formula & symmetry & case & method & remark & result \\
\hline
CaCo5Ni5Ta & #35 & - & SCAN & doubtful: it includes the strain energy of another functional's geometry & ΔHf 0.11 eV per atom \\
BaZr2O5 & C2/m & - & LDA+U & - & electron band mass 1.16 m_e \\
CaMg2N2 & P-3m1 & - & PBEsol & - & cell volume per atom 13.0 Å^3/atom \\
ScInO3 & R3c & -4.5% biaxial strain in the (0001) plane & PBE & - & lattice constant a 5.213 Å; lattice parameter c 15.29 Å; density ρ 5.754 g/cm³; average nearest-neighbor distance 2.045 Å; minimum first-shell distance around Sc 2.028 Å; longest Sc–neighbour distance in the first coordination sphere 2.199 Å \\
PbS6TiV & - & ultrathin sheet & PBEsol & - & average nearest-neighbor distance 2.353 Å; geometric thickness (center to center of the outermost atoms) 3.298 Å; lattice constant a 3.350 Å; b-axis length 19.04 Å; average of the 6 shortest interatomic distances from the Pb site 2.812 Å \\
RuZrCrN3 & I4mm & on the lattice of HfZrCrN3 & HSE06 & - & net magnetization 0.56 μ_B/atom \\
InN6Sc5 & #10 & - & PBE & - & electron band mass 0.27 m_e \\
Co2GeNi2Pb & #156 & under 10 GPa & PBEsol & - & electronic density of states near the Fermi level (within about 0.2 eV) 0.822 states/eV per atom \\
AlGaBi2 & P-4m2 & - & TPSS & - & electronic density of states near the Fermi level (within about 0.2 eV) 0.305 states/eV per atom \\
SSeTi & #164 & - & PBEsol & - & theoretical band gap Eg 0.00 eV \\
LiPb2Zr & #129 & - & PBEsol & - & electronic density of states near the Fermi level (within about 0.2 eV) 0.540 states/eV per atom \\
GaIn2Se4 & #156 & - & r²SCAN+D3(BJ) & - & electronic density of states near the Fermi level (within about 0.2 eV) 0.430 states/eV per atom \\